Tl2SnTeSe4 in I4/mcm by r²SCAN+rVV10 with independent particles and HSE06's gap, at long wavelengths → long-wavelength birefringence in the independent-particle approximation 0.540, static refractive index in the independent-particle approximation 3.51
orthorhombic Y3InSe6 in Cmc21 by r²SCAN with independent particles and HSE06's gap, at long wavelengths → long-wavelength birefringence in the independent-particle approximation 0.100, static refractive index in the independent-particle approximation 2.63
rhombohedral Cd2GeO4 (cadmium orthogermanate) in R-3 by r²SCAN with independent particles and HSE06's gap, at long wavelengths → long-wavelength birefringence in the independent-particle approximation 0.028, static refractive index in the independent-particle approximation 1.79
monoclinic Mn6O11(OH) in Cc by an independent-particle absorption spectrum (r²SCAN, shifted to HSE06's gap) → long-wavelength birefringence in the independent-particle approximation 0.587, variation of the optical absorption onset with polarisation 0.00 eV, static refractive index in the independent-particle approximation 2.95, electronic contribution to the relative permittivity at the independent-particle level 8.71, theoretical maximum solar cell efficiency for a film 100 nm thick 22.3 %, calculated absorption onset relative to the band gap 0.30 eV
orthorhombic CaTiO3 in Pnma by r²SCAN with independent particles and HSE06's gap, at long wavelengths → long-wavelength birefringence in the independent-particle approximation 0.004, static refractive index in the independent-particle approximation 2.23 [experimental value: size of the birefringence 0.002 (perovskite, orthorhombic, single crystal, at 589 nm), refractive index 2.4 (perovskite, orthorhombic, at 589 nm, mean index)]
monoclinic Ca3Mo2O7 in Cc by r²SCAN+U with independent particles and r²SCAN+U's gap, at long wavelengths → long-wavelength birefringence in the independent-particle approximation 0.242, static refractive index in the independent-particle approximation 2.32
monoclinic LaCrO4Cl in P21/c by r²SCAN+U with independent particles and r²SCAN+U's gap, at long wavelengths → long-wavelength birefringence in the independent-particle approximation 0.083, static refractive index in the independent-particle approximation 2.20
rhombohedral Na4CdP2 in R-3m by r²SCAN with independent particles and HSE06's gap, at long wavelengths → long-wavelength birefringence in the independent-particle approximation 0.590, static refractive index in the independent-particle approximation 2.39
monoclinic YAl7N8 in Cm by r²SCAN with independent particles and HSE06's gap, at long wavelengths → long-wavelength birefringence in the independent-particle approximation 0.012, static refractive index in the independent-particle approximation 2.09
monoclinic Pr2CuFeO6 in P21/c by r²SCAN+U with independent particles and r²SCAN+U's gap, at long wavelengths → long-wavelength birefringence in the independent-particle approximation 0.075, static refractive index in the independent-particle approximation 3.26
monoclinic LiZnGaSe3 in Cm by r²SCAN+rVV10 with independent particles and HSE06's gap, at long wavelengths → long-wavelength birefringence in the independent-particle approximation 0.013, static refractive index in the independent-particle approximation 2.39
HfVO4 in P2/c by r²SCAN+U with independent particles and r²SCAN+U's gap, at long wavelengths → long-wavelength birefringence in the independent-particle approximation 0.165, static refractive index in the independent-particle approximation 2.45
monoclinic ordered Sb2Se1.5S1.5 in P21/m by r²SCAN+rVV10 with independent particles and HSE06's gap, at long wavelengths → long-wavelength birefringence in the independent-particle approximation 0.506, static refractive index in the independent-particle approximation 3.54
orthorhombic YMoO3 in Pnma by r²SCAN+U with independent particles and r²SCAN+U's gap, at long wavelengths → long-wavelength birefringence in the independent-particle approximation 0.079, static refractive index in the independent-particle approximation 2.23
orthorhombic Ca3AlSb3 in Pnma by r²SCAN+rVV10 with independent particles and HSE06's gap, at long wavelengths → long-wavelength birefringence in the independent-particle approximation 0.063, static refractive index in the independent-particle approximation 3.23
triclinic ScMoO4 in P-1 by r²SCAN with independent particles and HSE06's gap, at long wavelengths → long-wavelength birefringence in the independent-particle approximation 0.470, static refractive index in the independent-particle approximation 2.57
HfV2O7 in Pa-3 by r²SCAN+U with independent particles and r²SCAN+U's gap, at long wavelengths → long-wavelength birefringence in the independent-particle approximation 0.000, static refractive index in the independent-particle approximation 2.05
orthorhombic perovskite zinc metagermanate by r²SCAN with independent particles and HSE06's gap, at long wavelengths → long-wavelength birefringence in the independent-particle approximation 0.008, static refractive index in the independent-particle approximation 1.98
zavaritskite (bismuth oxyfluoride) in P4/nmm by r²SCAN with independent particles and HSE06's gap, at long wavelengths → long-wavelength birefringence in the independent-particle approximation 0.092, static refractive index in the independent-particle approximation 2.13 [experimental value: refractive index 2.213 (zavaritskite, at 589 nm)]
monoclinic Ga4Al2O9 in C2/m by r²SCAN with independent particles and HSE06's gap, at long wavelengths → long-wavelength birefringence in the independent-particle approximation 0.018, static refractive index in the independent-particle approximation 1.80
monoclinic K2Cr4O13 (potassium tetrachromate) in Pc by r²SCAN+U with independent particles and r²SCAN+U's gap, at long wavelengths → long-wavelength birefringence in the independent-particle approximation 0.075, static refractive index in the independent-particle approximation 2.12
orthorhombic SrAg2SiSe4 in I222 by r²SCAN+rVV10 with independent particles and HSE06's gap, at long wavelengths → long-wavelength birefringence in the independent-particle approximation 0.213, static refractive index in the independent-particle approximation 2.60
chalcopyrite zinc germanium phosphide by r²SCAN with independent particles and HSE06's gap, at long wavelengths → long-wavelength birefringence in the independent-particle approximation 0.021, static refractive index in the independent-particle approximation 3.15 [experimental value: size of the birefringence 0.04 (at 10600 nm), refractive index 3.14 (at 2300 nm)]
tetragonal ordered Cd0.5Zn0.5Te in I-42d by r²SCAN+rVV10 with independent particles and HSE06's gap, at long wavelengths → long-wavelength birefringence in the independent-particle approximation 0.019, static refractive index in the independent-particle approximation 2.71
monoclinic Ga2Se5 in C2/m by r²SCAN with independent particles and HSE06's gap, at long wavelengths → long-wavelength birefringence in the independent-particle approximation 0.900, static refractive index in the independent-particle approximation 3.16
monoclinic Ti2O3 (titanium(III) oxide) in C2/c by r²SCAN+U with independent particles and r²SCAN+U's gap, at long wavelengths → long-wavelength birefringence in the independent-particle approximation 0.109, static refractive index in the independent-particle approximation 2.62
orthorhombic BaAg6O4 in Pnna by r²SCAN with independent particles and HSE06's gap, at long wavelengths → long-wavelength birefringence in the independent-particle approximation 0.021, static refractive index in the independent-particle approximation 2.40
orthorhombic LiBiSiO4 in Pnma by r²SCAN with independent particles and HSE06's gap, at long wavelengths → long-wavelength birefringence in the independent-particle approximation 0.051, static refractive index in the independent-particle approximation 1.95
trigonal Ge3TeSe2 in P3m1 by r²SCAN with independent particles and HSE06's gap, at long wavelengths → long-wavelength birefringence in the independent-particle approximation 0.337, static refractive index in the independent-particle approximation 5.21
monoclinic Mg2ZnTe3 in Cc by r²SCAN with independent particles and HSE06's gap, at long wavelengths → long-wavelength birefringence in the independent-particle approximation 0.006, static refractive index in the independent-particle approximation 2.41
monoclinic Ag2Al2TeSe3 in C2 by r²SCAN with independent particles and HSE06's gap, at long wavelengths → long-wavelength birefringence in the independent-particle approximation 0.071, static refractive index in the independent-particle approximation 2.51
orthorhombic ordered In0.5Al0.5N in Pna21 by r²SCAN+rVV10 with independent particles and HSE06's gap, at long wavelengths → long-wavelength birefringence in the independent-particle approximation 0.054, static refractive index in the independent-particle approximation 2.26